RPBE predicts that Ta3AlSi2C5 [Cm, monoclinic] has an E_form of 0.1 eV per atom.

DFT (PBEsol) predicts that ordered Mg0.5Zn4.5SnO6 [P31m, trigonal] has an E_form of -1.5 eV per atom.